DFT results

Crystal, Symmetry, System, Functional, Remark, Result
amorphous SiO2 surface with an OH density of 4.1 nm⁻², -, "reaction [C2HN3]H* + RuO4 → [C2HN3]ORuO2(OH)* at a full inhibitor layer of 1,2,4-triazole (bound by triazole + OH* → C2H2N3* + H2O; 3.4 per nm²), less one molecule per cell,, 1.45 nm² cell, gas at 10 Pa", transition-state theory on HSE06-D3(BJ)//r2SCAN+rVV10, "not checked against measurements; from a constrained structure, not a true saddle; one patch of a glass that a learned potential made; the slab has a lower form; with estimated vibrations", Arrhenius activation energy of the reaction from the adsorbed state (250 °C) 0.73 eV; log10 of the rate constant of the reaction from the adsorbed state in s⁻¹ (250 °C) 4.1; log10 of the reverse rate constant in s⁻¹ (250 °C) -14.6; log10 of the reaction probability per collision (250 °C) -7.1
clean (0001) surface of cobalt, -, "reaction hexyne → C6H9* + H* (by C-H scission; hexyne = 3-hexyne), 0.84 nm² cell, gas at 10 Pa", transition-state theory on r2SCAN+rVV10, this method missed its lab check on sticking probabilities, Arrhenius activation energy of the reaction from the adsorbed state (250 °C) 0.51 eV; log10 of the prefactor of the reaction from the adsorbed state in s⁻¹ (250 °C) 13.4; log10 of the rate constant of the reaction from the adsorbed state in s⁻¹ (250 °C) 8.5; log10 of the reverse rate constant in s⁻¹ (250 °C) 8.7; log10 of the reaction probability per collision (250 °C) 0.0
clean (0001) surface of ruthenium, -, "inhibitor layer of butylphosphonic acid (bound by BuPO3H2 → PC4H10O3* + ½ H2), 1.57 nm² cell", rev-vdW-DF2//r2SCAN+rVV10, r2SCAN+rVV10 missed its lab check on layers' densities and losses, reaction energy per added molecule (from 3.8 to 4.4 per nm²) -2.03 eV; reaction energy per added molecule (from 4.4 to 5.1 per nm²) -1.27 eV; reaction energy per added molecule (from 5.1 to 5.7 per nm²) -0.77 eV; reaction energy per added molecule (from 5.7 to 6.3 per nm²) 3.61 eV
anatase-phase TiO2 in which 2 La and 1 W replace Ti atoms in a cell of 8 formula units, -, "lowest arrangement found, stress-free, space group P1, the ideal anatase cell's axes a ≤ b", r2SCAN+rVV10, not checked against measurements; the anatase cell is probably only metastable; the anatase cell is partly reconstructed; includes local shifts around the defects, mean polar displacement of Ti along a 0.012 Å; mean polar displacement of Ti along b 0.186 Å; mean polar displacement of Ti along c 0.053 Å; ionic polarization from formal charges 9.6 μC/cm²
"P21/c Hf0.5Zr0.5O2 with 18.8% of the cations replaced by Lu, charge-balanced by O vacancies at 4.69% site concentration", -, "stress-free, one quasi-random Hf13Zr13Lu6O61 cell", r2SCAN+rVV10, not checked against measurements; the polar phase is strongly distorted; the monoclinic phase is strongly distorted, energy relative to the polar Pca21 phase -16.8 meV per formula unit
single Cu adatom on Cu(100) with 25% of the surface-layer atoms replaced by Pd, -, -, GGA-PBEsol, the same calculation in r2SCAN+rVV10 missed its lab check on metal adatoms; the added element's arrangement is assumed, adsorption energy from the free atom (negative if bound) -3.373 eV
adsorbed SiH2 on Ir(211), -, -, rev-vdW-DF2, "some starts fell apart, so it may be short-lived", net Bader charge on the adsorbate 0.70 e; work function change on adsorption (one adsorbate per 1.09 nm²) -0.05 eV; highest harmonic wavenumber of the adsorbate 2107 cm-1
diamond-cubic germanium, -, "Cu interstitial, in its lowest form at each charge", r²SCAN, -, "isotropic principal value of the elastic dipole (positive if it expands the crystal) (charge +1, Fermi level at the valence band top) 4.2 eV"
AlF3 adsorbed on Mo(110), -, -, r2SCAN+rVV10//rev-vdW-DF2, the same calculation in rev-vdW-DF2 missed its lab check, "adsorption energy (negative if bound) -2.28 eV; formation energy (against Al(s), HF(g) and H2(g)) -6.07 eV"
corundum (aluminum oxide), -, "Be incorporated on the Al sublattice, charge -1, atom: O with 3 Al at 1.78 to 1.87 Å, 2.5 Å from the defect", r2SCAN ΔSCF, such values missed their lab check, core-level O 1s binding-energy shift (relative to the perfect crystal) -1.28 eV; initial-state part of the O 1s shift (relative to the perfect crystal) -1.36 eV; final-state (screening) part of the O 1s shift (relative to the perfect crystal) 0.08 eV
a-InGaZnO4 obtained at a quenching rate of 270 K ps⁻¹, -, "Ga atom (with a share of the trapped electrons; neighbours O at 1.87, 1.93 and 2.06 Å; nearest metal In at 2.85 Å; 1.55 Å from the defect) at an O vacancy (charge 0; the missing O was bonded to 2 In, 1 Ga and 1 Zn; nearest metals Ga at 1.5 Å, Zn at 2.2 Å, In at 2.3 Å, In at 2.8 Å and Ga at 3.3 Å)", r²SCAN, a learned potential made the glass, gain of s electrons in the atom's sphere (relative to the same atom without the defect) 0.11
gas-phase unimolecular decomposition of the B(NCO)3 cation to the B(NCO)2 cation and neutral NCO, -, -, ωB97M-V//ωB97X-D3(BJ), not checked against measurements, dissociation energy at 0 K 1.25 eV
"Rh(acac)(CO)2 surface species (acac = 2,4-pentanedionate) on (211)-oriented Rh", -, acac: acetylacetonate, detailed balance with unit sticking on RPBE//rev-vdW-DF2, "the same calculation in rev-vdW-DF2 missed its lab check on binding energies; some starts fell apart, so it may be short-lived", log10 of the desorption rate constant in s⁻¹ (200 °C) 0.3; log10 of the desorption rate constant in s⁻¹ (300 °C) 3.4; log10 of the desorption rate constant in s⁻¹ (400 °C) 5.6
scission of the Si-N bond of Si(NH2)(OH)2-NHSiH3 (a Si3N4 model cluster) by HF2⁻ in aqueous solution, -, "3 further explicit waters, etchant at 1 mol/L, associative path", B3LYP-D4/C-PCM, "this method missed its lab check; probably overstates the barrier, as another protonated group would leave first; ωB97M-V's Si-N barriers are far below those from measured etch rates", Gibbs energy rise at 25 °C (between the two points that set ωB97M-V's barrier) 54.9 kJ/mol
SiH3(NEt2) adsorbed on bare monoclinic HfO2(-111), -, "coverage 0.76 per nm², intact", ωB97M-V//r2SCAN+rVV10, not checked against measurements, adsorption energy (negative if bound) -2.00 eV
gaseous Ga(SiH3)2, -, name: bis(silyl)gallium, binary-encounter-Bethe (BEB) theory on Hartree-Fock orbitals with an ωB97M-V threshold, not checked against measurements, peak total electron-impact ionization cross section 12.6 Å²; electron energy at the peak of the ionization cross section 58 eV
gas-phase reaction of Ni(CO)3 with SiH4 giving the oxidative-addition product NiH(SiH3)(CO)3, -, -, PBE0-D3(BJ)//ωB97X-D3(BJ), "the same calculation in ωB97M-V missed its lab check on transition metals' reaction enthalpies; a species has a lower, rearranged form", reaction enthalpy at 298 K 15.6 kJ/mol
"P21/c Hf0.5Zr0.5O2 with 6.25% of the cations replaced by Y, charge-balanced by O vacancies at 1.56% site concentration", -, "clamped to the polar phase's (001) plane at +3% biaxial strain, in its own lowest orientation, one quasi-random Hf15Zr15Y2O63 cell", r2SCAN+rVV10, not checked against measurements, "mean static permittivity (at fixed strain) 18.6; static permittivity normal to the film (at fixed strain, with its long axis in the film's plane and its twofold axis in the film's plane) 20.2; mean optical permittivity 4.62; lowest principal static permittivity (at fixed strain) 16.2; middle principal static permittivity (at fixed strain) 19.3; highest principal static permittivity (at fixed strain) 20.2"
single B-for-Si substitution in the top atomic layer of the Si-terminated (112) facet of tetragonal-phase WSi2, -, B relaxes off the site, rev-vdW-DF2, this method missed its lab check on pure metals, "substitution energy (B taken from gaseous BH3 minus 3/2 H2, Si returned to solid Si) -0.39 eV; segregation energy (from the like site 4.4 Å deep, negative if this site is favored) -0.97 eV"
the reaction AlI2* → AlI* + I* on Al-terminated Al3Ta(110), -, -, r2SCAN+rVV10//rev-vdW-DF2, this method puts whole depositions too far uphill; the surface itself rearranges, reaction energy (each species adsorbed separately) 0.52 eV
"H-terminated Si(100)-(2×1), one H per surface dimer atom", -, "reaction Si-H* + GeH4 → Si-GeH3* + H2, 1.18 nm² cell, gas at 10 Pa", transition-state theory on rev-vdW-DF2//r2SCAN+rVV10, this method missed its lab check on sticking probabilities; a lower path may exist; with estimated vibrations, log10 of the rate constant of the reaction from the adsorbed state in s⁻¹ (250 °C) -7.5
nitrided SiO2 on the polar faces of 4H-SiC, -, Si atom (bonded to 4 C at 1.88 to 1.91 Å; 4.7 Å from the defect's centre; 6.4 Å into the 4H-SiC from the interface at the C face (000-1) of 4H-SiC) at interstitial H (charge +1; 4.5 Å into the 4H-SiC from the interface at the Si face (0001) of 4H-SiC) in a stack, HSE06 ΔSCF, atoms' shifts narrowly missed their lab check; one small model of the interface; the frozen core made Si's shifts 12% too large in test molecules, core-level Si 2p binding-energy shift (relative to the mean line inside the 4H-SiC without the defect) 0.33 eV
hexagonal germania, -, "Al incorporated on the Ge sublattice, in its lowest form at each charge", DD-r2SCAN, not checked against measurements, "relaxation volume (charge +1, Fermi level at the valence band top) 3.8 Å³; relaxation volume (charge +1, Fermi level at the conduction band bottom) 11.4 Å³"
bare (100) face of TiN, -, "reaction Hacac → acac* + H* (by O-H scission, with the H going to the surface's N; Hacac = acetylacetone (enol)), 1.16 nm² cell", r2SCAN+rVV10, a structure isn't fully relaxed, Bader charge of the reacting Ti atom at the transition state 1.98 e; Bader charge of the reacting N atom at the transition state -1.75 e; Bader charge of the reacting H atom at the transition state 0.56 e
the aqueous oxidation of the Ge-Ge bond of GeF3-GeH3 (a cluster model of germanium) by H2O2, -, "3 further explicit waters, etchant at 1 mol/L, multistep oxidation", LC-ωPBE-D3(BJ)/SMD//B3LYP-D4, this method missed its lab check, Gibbs energy of the product complex relative to the separated reactants (25 °C) -368.1 kJ/mol
β-Si3N4 (0001) facet functionalized with NH2 at 6.0/nm² and NH at 6.0/nm², -, "Cl atom (bonded to Hf; accepting an H bond from N; one of 3 alike) of intact adsorbed HfCl4, coverage 0.67 per nm²", HSE06 ΔSCF on r2SCAN+rVV10 geometries, "its lab check passed, but had no case like this", "core-level Cl 2p3/2 binding energy (from the vacuum level of the adsorbate-free surface, calibrated to one measured line) 203.50 eV"
Ge-H cleavage reaction between the OH⁻ anion and SiGe in aqueous media (cluster model: Ge(GeH3)2(SiH3)-H), -, "3 further explicit waters, etchant at 1 mol/L, direct path with no adduct", ωB97M-V/SMD//B3LYP-D4, "this method missed its lab check; no saddle was found, so a constrained structure stands in for it", "Gibbs energy of the first transition state relative to the separated reactants (Ge-O forms and Ge-H breaks, 25 °C) 122.6 kJ/mol"
gaseous Pb(OH)4, -, name: tetrahydroxolead, ωB97M-V//ωB97X-D3(BJ), -, O 2p share of the extra electron's orbital in the relaxed anion 50 %; Pb 6s share of the extra electron's orbital in the relaxed anion 30 %; Pb 6p share of the extra electron's orbital in the relaxed anion 12 %; root-mean-square radius of the extra electron's orbital in the relaxed anion 2.1 Å
an O vacancy in amorphous In-Ga oxide (In:Ga = 3:1), -, "Fermi level at the conduction band minimum, against ½O2", HISS, a learned potential made the glass; not checked against measurements, standard deviation over samples of the lowest formation energy plus long-range migration barrier (charge +2) 0.32 eV
a-InZnO (In:Zn = 1:5), -, "H atom (neighbours Zn at 1.71 Å (which has 3 O), Zn at 1.72 Å (4 O); nearest O at 2.35 and 2.70 Å) at an O vacancy holding two H (charge +1; as two H on metals; the missing O was bonded to 4 Zn; nearest metals Zn at 1.8 Å, Zn at 1.9 Å, Zn at 2.3 Å, Zn at 2.4 Å and Zn at 3.1 Å)", r²SCAN, a learned potential made the glass; the structure isn't a minimum in HSE06; this form is never the stable one in HSE06, net s spin on the atom (in its PAW sphere) 0.120 electrons
clean (110) surface of tungsten, -, "reaction Ta(NtBu)(NMe2)3 → C10H26N4Ta* + H* (by C-H scission; Ta(NtBu)(NMe2)3 = (tert-butylimido)tris(dimethylamido)tantalum) at a full inhibitor layer of butanethiol (bound by BuSH → C4H9* + S* + ½ H2; 2.7 per nm²), 1.48 nm² cell, gas at 10 Pa", transition-state theory on rev-vdW-DF2//r2SCAN+rVV10, not checked against measurements; with estimated vibrations, Arrhenius activation energy of the reaction from the adsorbed state (250 °C) 1.09 eV; log10 of the rate constant of the reaction from the adsorbed state in s⁻¹ (250 °C) -1.4; log10 of the reverse rate constant in s⁻¹ (250 °C) 9.5; log10 of the reaction probability per collision (250 °C) -14.3
monoclinic zirconium dioxide, "P21/c, no. 14", "N incorporated on the O sublattice, threefold O site, charge -1", HSE, -, distance from N to Zr (the nearest Zr) 2.01 Å; stretching force constant between N and Zr (the nearest Zr) 9.5 eV/Å²; distance from N to Zr (the 2nd nearest Zr) 2.01 Å; stretching force constant between N and Zr (the 2nd nearest Zr) 10.9 eV/Å²; distance from N to Zr (the 3rd nearest Zr) 2.10 Å; stretching force constant between N and Zr (the 3rd nearest Zr) 6.2 eV/Å²